Computed values

## Cs3PtH5 [P4/mbm]
r2SCAN results
static dielectric constant: 10.5

## tetragonal CuZn₂AlTe₄ [I4̄2m]
r2SCAN and r2SCAN+rVV10 results
static dielectric constant: 10.3

## tetragonal ordered ZnTe₀.₂Se₀.₈ [I4̄m2]
r2SCAN results
static dielectric constant: 9.8

## LiB13C2 [Imma]
r2SCAN results
static dielectric constant: 12.9

## tetragonal K₂PdH₄ [I4/mmm]
r2SCAN results
static dielectric constant: 5.5

## monoclinic phosphorus (P) [P2/m]
r2SCAN and r2SCAN+rVV10 results
static dielectric constant: 13.5
observed: P (yellow (white) phosphorus, I-43m): static permittivity = 4.1

## trigonal Ni₂MnF₆ [P3̄1m]
r2SCAN+U and HSE06 results
static dielectric constant: 5.9

## orthorhombic MgHfN₂ [Pnma]
r2SCAN results
static dielectric constant: 19.2

## KCa4(BO3)3 [Ama2]
r2SCAN results
static dielectric constant: 14.6

## Mg2InNbN4 [Pmn21]
r2SCAN results
static dielectric constant: 10.7

## CuCoCrF6 [P-31c]
r2SCAN+U and HSE06 results
static dielectric constant: 6.8

## Ba3NiRu2O9 [P63/mmc]
r2SCAN+U and PBEsol+U results
static dielectric constant: 19.2

## orthorhombic lanthanum triiodide (LaI₃) [Cmcm]
r2SCAN and r2SCAN+rVV10 results
static dielectric constant: 9.2

## orthorhombic C₂H₆N₄O₄PRb [Fdd2]
r2SCAN and r2SCAN+rVV10 results
static dielectric constant: 4.8

## B-type gadolinia
r2SCAN and HSE06 results
static dielectric constant: 24.3
observed: Gd2O3 (Ia-3): static permittivity = 17

## monoclinic CaLa₃Co₂O₈ [Cm]
r2SCAN+U and HSE06 results
static dielectric constant: 28.6

## Sr12Bi4PN3 [Im-3m]
r2SCAN and r2SCAN+rVV10 results
remark: has imaginary modes
static dielectric constant: 37.2

## monoclinic Bi₆CoO₈(SO₄)₂ [C2]
r2SCAN+U and HSE06 results
static dielectric constant: 22.7

## 3R-molybdenum sulfide selenide
r2SCAN and r2SCAN+rVV10 results
static dielectric constant: 12.9

## monoclinic Ca₂BiAlO₆ [P2₁/c]
r2SCAN results
static dielectric constant: 16.7

## monoclinic ordered PbZr₀.₅Ti₀.₅O₃ [Cm]
r2SCAN results
static dielectric constant: 89.0
observed: PbZr0.5Ti0.5O3 (alloy): static permittivity = 625 (bulk ceramic)

## Na2Pd3O4 [Immm]
r2SCAN results
static dielectric constant: 11.2

## tetragonal CaMgSi₂P₄ [I4̄]
r2SCAN results
static dielectric constant: 14.2

## orthorhombic ZnGeAsP [I2₁2₁2₁]
r2SCAN results
static dielectric constant: 13.4

## tetragonal digallium triselenide (Ga₂Se₃) [I4₁md]
r2SCAN and r2SCAN+rVV10 results
static dielectric constant: 8.1

## triclinic RhTiF₆ [P1̄]
r2SCAN+U and HSE06 results
static dielectric constant: 7.0

## rhombohedral NiGeO₃ [R3̄]
r2SCAN+U and HSE06 results
static dielectric constant: 10.5

## rhombohedral CaFe₂Sb₂(PO₄)₆ [R3̄]
r2SCAN+U and HSE06 results
static dielectric constant: 8.0

## tetragonal ordered Mg₀.₅Zn₀.₅Se [P4̄m2]
r2SCAN and r2SCAN+rVV10 results
static dielectric constant: 8.0

## hexagonal ordered W₀.₅Mo₀.₅Te₁.₅Se₀.₅ [P6̄m2]
r2SCAN and r2SCAN+rVV10 results
static dielectric constant: 15.3

## rhombohedral Ca₄PdO₆ [R3̄c]
r2SCAN results
static dielectric constant: 15.9

## orthorhombic Cr₂SnTeO₈ [Cmmm]
r2SCAN+U and HSE06 results
static dielectric constant: 10.5